With TASK, we obtain for lithium indium ditelluride in P3m1 a hole mass (harmonic mean over directions) of 0.441 m_e.